Q: What does HSE06 give for Si on O's site in amorphous SiO2 (mean over sites) (remark: this method failed its lab check; a learned potential made the glass; HSE06 spreads holes too much in silica)?
A: The double donor level (+/2+) above Ev is 2.76 eV, the double donor level (+/2+) below Ec is 4.73 eV, the donor level (0/+) above Ev is 3.61 eV, the donor level (0/+) below Ec is 3.88 eV, the acceptor level (−/0) above Ev is 6.04 eV and the acceptor level (−/0) below Ec is 1.46 eV.

Q: What does r2SCAN give for a-Fe-B-W (20 at.% B and 5 at.% W, balance Fe) (remark: a learned potential made the glass)?
A: The harmonic vibrational heat capacity per unit mass at 100 K is 0.206 kJ/(kg K), the harmonic vibrational heat capacity per unit mass at 150 K is 0.294 kJ/(kg K), the harmonic vibrational heat capacity per unit mass at 200 K is 0.347 kJ/(kg K), the harmonic vibrational heat capacity per unit mass at 250 K is 0.380 kJ/(kg K), the harmonic vibrational heat capacity per unit mass at 300 K is 0.402 kJ/(kg K) and the harmonic vibrational heat capacity per unit mass at 400 K is 0.428 kJ/(kg K).

Q: What does r2SCAN+rVV10 give for melt-quenched amorphous Ca19.8O56.1Al19Si2.7Mg2.4 (remark: a learned potential made the glass)?
A: The harmonic vibrational heat capacity per unit mass at 100 K is 0.286 kJ/(kg K), the harmonic vibrational heat capacity per unit mass at 150 K is 0.452 kJ/(kg K), the harmonic vibrational heat capacity per unit mass at 200 K is 0.583 kJ/(kg K), the harmonic vibrational heat capacity per unit mass at 250 K is 0.683 kJ/(kg K), the harmonic vibrational heat capacity per unit mass at 300 K is 0.759 kJ/(kg K) and the harmonic vibrational heat capacity per unit mass at 400 K is 0.862 kJ/(kg K).

Task: estimate the r2SCAN+rVV10 result for amorphous Si58La25Al17 oxynitride with 45% N (remark: a learned potential made the glass).
Answer: electronic contribution to the dielectric constant 3.70 and ε_static 12.6

Q: What does HSE06 give for nitrogen in an interstitial position (N_i) in melt-quenched amorphous SrTiO3 (site average) (remark: this method missed its lab check; a learned potential made the glass)?
A: The vertical (Franck–Condon) +1 → 0 transition level above the VBM is 4.13 eV, the vertical charge transition level below the CBM, charge +1 to 0 is 0.71 eV, the vertical (Franck–Condon) 0 → +1 transition level above the VBM is 0.77 eV, the vertical charge transition level below the CBM, charge 0 to +1 is 4.04 eV, the vertical (Franck–Condon) 0 → -1 transition level above the VBM is 4.53 eV and the vertical charge transition level below the CBM, charge 0 to -1 is 0.31 eV.

Q: What does HSE06 give for a titanium-for-hafnium substitution (TiHf) in melt-quenched amorphous Al2HfO5 (remark: this method missed its lab check; a learned potential made the glass; only 3 of 6 sites gave a value; often inside a band)?
A: The spread (1σ) across sites of the vertical defect level above Ev for charge -1 to -2 is 0.19 eV.

Task: estimate the r2SCAN+rVV10 result for amorphous Ta73Ti17Si10 oxide (remark: a learned potential made the glass; this method failed its lab check; its conductivities tend to be low).
Answer: Allen–Feldman thermal conductivity κAF at T = 100 K 0.354 W m⁻¹ K⁻¹, Allen–Feldman thermal conductivity κAF at T = 150 K 0.481 W m⁻¹ K⁻¹, Allen–Feldman thermal conductivity κAF at T = 200 K 0.574 W m⁻¹ K⁻¹, Allen–Feldman thermal conductivity κAF at T = 250 K 0.643 W m⁻¹ K⁻¹, Allen–Feldman thermal conductivity κAF at T = 400 K 0.765 W m⁻¹ K⁻¹ and Allen–Feldman thermal conductivity κAF at T = 500 K 0.807 W m⁻¹ K⁻¹

Task: estimate the r2SCAN+rVV10 result for melt-quenched amorphous (Hf0.93Si0.07)O2 (remark: a learned potential made the glass; this method failed its lab check; its conductivities tend to be low).
Answer: Allen–Feldman thermal conductivity κAF at 300 K 0.812 W m⁻¹ K⁻¹ and thermal diffusivity D at T = 300 K 0.326 mm²/s

Task: estimate the r2SCAN result for melt-quenched amorphous hafnium zirconium aluminum oxide (Hf0.39Zr0.33Al0.28O1.86) (remark: a learned potential made the glass).
Answer: static k value 17.570

Task: estimate the r2SCAN result for melt-quenched amorphous indium aluminum silicon oxide (In0.56Al0.24Si0.2O1.6) (remark: a learned potential made the glass).
Answer: static k value 11.639

Task: estimate the HSE06 result for an indium monovacancy (VIn) in melt-quenched amorphous In2O3 (site average) (remark: this method missed its lab check; a learned potential made the glass; only 1 of 6 sites gave a value).
Answer: vertical (Franck–Condon) -2 → -1 transition level above the VBM 0.43 eV and vertical charge transition level below the CBM, charge -2 to -1 1.77 eV

Task: estimate the r2SCAN with HSE06's shift result for melt-quenched amorphous Te-Sb-Ge-Si (28 at.% Sb, 21 at.% Ge and 6 at.% Si, balance Te) (remark: a learned potential made the glass).
Answer: n(1550 nm) 4.732

Q: What does r2SCAN+rVV10 give for melt-quenched amorphous Zr20.6Hf14.9O51.6N12.9 (remark: a learned potential made the glass)?
A: The harmonic vibrational heat capacity per unit mass at 100 K is 0.138 kJ/(kg K), the harmonic vibrational heat capacity per unit mass at 150 K is 0.211 kJ/(kg K), the harmonic vibrational heat capacity per unit mass at 200 K is 0.268 kJ/(kg K), the harmonic vibrational heat capacity per unit mass at 250 K is 0.311 kJ/(kg K), the harmonic vibrational heat capacity per unit mass at 300 K is 0.341 kJ/(kg K) and the harmonic vibrational heat capacity per unit mass at 400 K is 0.381 kJ/(kg K).

Task: estimate the r2SCAN+rVV10 result for an amorphous solid of 25.0% Ag, 25.0% Sb, 50.0% Te by atoms (remark: a learned potential made the glass; this method failed its lab check; its conductivities tend to be low).
Answer: Allen–Feldman thermal conductivity κAF at T = 600 K 0.177 W m⁻¹ K⁻¹

Task: estimate the r2SCAN+rVV10 result for melt-quenched amorphous Si2N2O (remark: a learned potential made the glass).
Answer: dens. 2.85 g/cm³

Task: estimate the r2SCAN+rVV10 result for melt-quenched amorphous titanium aluminum hafnium oxide (Ti0.5Al0.3Hf0.2O1.85) (remark: a learned potential made the glass).
Answer: average Born effective charge of Al 3.19 e, average Born effective charge of Hf 5.16 e, average Born effective charge of O -2.38 e and average Born effective charge of Ti 4.87 e

Task: estimate the r2SCAN with HSE06's shift result for melt-quenched amorphous zirconium lanthanum tantalum hafnium oxide (Zr0.45La0.23Ta0.18Hf0.14O1.975) (remark: a learned potential made the glass).
Answer: calculated band gap energy by the Tauc method 5.071 eV and n(633 nm) 2.116

Task: estimate the r2SCAN+rVV10 result for amorphous La66Zr34 oxide (remark: a learned potential made the glass).
Answer: electronic contribution to the dielectric constant 4.40 and ε_static 25.8

Q: What does r2SCAN+rVV10 give for melt-quenched amorphous boron magnesium oxide (B0.69Mg0.31O1.345) (remark: a learned potential made the glass)?
A: The mass density ρm is 2.342 g/cm³, the Young's modulus E is 68.653 GPa, the mean cation coordination number is 3.766, the mean bond distance is 1.667 Å and the formation energy per atom (E_form) is -2.660 eV per atom.

Task: estimate the r2SCAN+rVV10 result for amorphous Si63Ca14Zn12Zr11 oxide (remark: a learned potential made the glass).
Answer: glass-limit thermal conductivity at 300 K from Cahill's formula 0.97 W m⁻¹ K⁻¹, Cahill-Pohl lower limit to the thermal conductivity at high T 1.1 W m⁻¹ K⁻¹, speed of sound (longitudinal) 5.32 km/s and transverse sound velocity 3.07 km/s

Task: estimate the r2SCAN+rVV10 result for melt-quenched amorphous Si-P-Al-O (cation ratio Si:P:Al = 79:15:6) (remark: a learned potential made the glass; the cells have voids; this method failed its lab check; its conductivities tend to be low).
Answer: Allen–Feldman thermal conductivity κAF at T = 600 K 1.09 W m⁻¹ K⁻¹

Task: estimate the r2SCAN result for a-Co-Fe-B (29 at.% Fe and 26 at.% B, balance Co) (remark: a learned potential made the glass).
Answer: mass density ρm 7.795 g/cm³, average coordination number 12.125, mean bond distance 2.400 Å and formation energy per atom (E_form) -0.013 eV per atom

Task: estimate the r2SCAN+rVV10 result for melt-quenched amorphous (Zn0.71Mg0.29)O (remark: a learned potential made the glass).
Answer: mass density ρm 4.749 g/cm³, Young's modulus E 91.338 GPa, mean cation coordination number 4.123, mean bond distance 1.983 Å and formation energy per atom (E_form) -1.885 eV per atom

Task: estimate the r2SCAN+rVV10 result for melt-quenched amorphous Al39.9Zr3.9O33.1N23 (remark: a learned potential made the glass).
Answer: glass-limit thermal conductivity at 300 K from Cahill's formula 1.5 W m⁻¹ K⁻¹, Cahill-Pohl lower limit to the thermal conductivity at high T 2.0 W m⁻¹ K⁻¹, speed of sound (longitudinal) 8.55 km/s and transverse sound velocity 4.66 km/s

Q: What does r2SCAN+D3 give for melt-quenched amorphous Ge-As-Se-Te (28 at.% As, 24.8 at.% Se and 15.2 at.% Te, balance Ge) (remark: a learned potential made the glass)?
A: The formation energy per atom (ΔEf) is -0.007 eV per atom.

Q: What does r2SCAN+rVV10 give for amorphous Ge17Se83 (remark: a learned potential made the glass; this method failed its lab check; its conductivities tend to be low)?
A: The Allen–Feldman thermal conductivity κAF at T = 600 K is 0.126 W m⁻¹ K⁻¹.

Task: estimate the r2SCAN+rVV10 result for melt-quenched amorphous (Hf0.64Si0.3Ti0.06)O2 (remark: a learned potential made the glass).
Answer: average Born effective charge of Hf 4.83 e, average Born effective charge of O -2.23 e, average Born effective charge of Si 3.55 e and average Born effective charge of Ti 4.52 e

Q: What does r2SCAN+rVV10 give for melt-quenched amorphous Se-As-S (39 at.% As and 19 at.% S, balance Se) (remark: a learned potential made the glass)?
A: The average Born effective charge of As is 1.82 e, the average Born effective charge of S is -1.38 e and the average Born effective charge of Se is -1.07 e.

Task: estimate the r2SCAN result for melt-quenched amorphous Al-Si-Ca-O (cation ratio Al:Si:Ca = 77:13:10) (remark: a learned potential made the glass).
Answer: static k value 8.272

Q: What does HSE06 give for a lanthanum-for-silicon substitution (LaSi) in melt-quenched amorphous Si4N2O5 (site average) (remark: this method failed its lab check in oxides; a learned potential made the glass; HSE06 spreads holes too much in silica)?
A: The acceptor level (−/0) above Ev is 1.43 eV and the acceptor level (−/0) below Ec is 4.02 eV.

Task: estimate the r2SCAN+rVV10 result for melt-quenched amorphous (Al0.89La0.11)2O3 (remark: a learned potential made the glass).
Answer: glass-limit thermal conductivity at 300 K from Cahill's formula 1.3 W m⁻¹ K⁻¹, Cahill-Pohl lower limit to the thermal conductivity at high T 1.6 W m⁻¹ K⁻¹, speed of sound (longitudinal) 7.12 km/s and transverse sound velocity 3.87 km/s

Task: estimate the r2SCAN+rVV10 result for amorphous La61Si39 oxide (remark: a learned potential made the glass).
Answer: average Born effective charge of La 4.03 e, average Born effective charge of O -2.18 e and average Born effective charge of Si 3.16 e